oP10-FeB4, substitutional Cu impurity at the Fe site, substitution level 1/8 | MS-B86bl (remark: doubtful: it includes the strain energy of another functional's geometry) | substitution energy: 2.97 eV
alpha-AgGaO2 [R-3m], substitutional Al impurity at the Ag site, substitution level 1/7 | SCAN+rVV10 (remark: doubtful: it includes the strain energy of another functional's geometry) | substitution energy: -0.91 eV
FeSi-type PtAl, substitutional Si impurity at the Al site, substitution level 1/16 | r²SCAN | substitution energy: 1.01 eV
Ca2In8Sn [Cmmm], substitutional Sc impurity at the Ca site, substitution level 1/6 | PET-MAD-S 1.6 (machine-learned potential) | substitution energy: 0.18 eV